DFT results

[r2SCAN+U] PuLiKBr5 (space group C2/c): plutonium site moment = 4.81 μB
[r2SCAN] MnCu2S3 (space group Fdd2): manganese site moment = 3.64 μB
[r2SCAN+rVV10] C12H8Br2CoN4 (space group Pnnm): cobalt site moment = 2.52 μB, bromine site moment = 0.10 μB
[r2SCAN] AlCaF6 (space group Fm-3m): fluorine site moment = 0.16 μB
[r2SCAN] SrCmN2 (space group R-3m): magnetic moment per Cm site = 6.15 μB, nitrogen site moment = -0.36 μB
[r2SCAN+U] PuCrCdO6 (space group P-31c): chromium site moment = 2.27 μB, plutonium site moment = 1.63 μB, oxygen site moment = -0.11 μB
[r2SCAN] Co2Y3La (space group C2/m): lanthanum site moment = 0.09 μB
[r2SCAN+rVV10] IrCaBr6 (space group C2/m): iridium site moment = 0.52 μB